{"formula": "LuRhIn", "sg": "Pnma, No. 62", "case": "crystal structure from r2SCAN, cell edges b, a, c in order of increasing length", "xc": "HSE06 hybrid DFT", "ρ₀λ product along a (constant mean free path approximation) [×10⁻¹⁶ Ω m²]": 18.5, "b-axis ρ₀λ figure of merit in the constant-mean-free-path approximation [×10⁻¹⁶ Ω m²]": 11.1, "product of bulk resistivity and electron mean free path for current along c, with constant mean free path [×10⁻¹⁶ Ω m²]": 40.4, "resistivity scaling figure of merit ρλ (constant-λ approximation, from orientation-averaged σ) [×10⁻¹⁶ Ω m²]": 17.7}
{"formula": "an O vacancy in a stack of monoclinic HfO2(010) between Mo(110) electrodes with 5.6 more O per nm²", "case": "1.7 Å from the electrode's outer plane at interface 2, at a site bonded to 2 Hf + 2 Mo, 9.4×10¹³ per cm²", "xc": "GGA-PBEsol", "remark": "one site in one model; not checked against measurements", "defect formation energy, EF set by the metal electrode, μ from the total energy of the O2 molecule [eV]": 4.35, "scavenging energy for moving this site's O to an interstitial site inside the electrode (negative = favourable) [eV]": 3.38, "energy cost of taking O from this site to the nearer interface (negative = energy gain) [eV]": 0.42}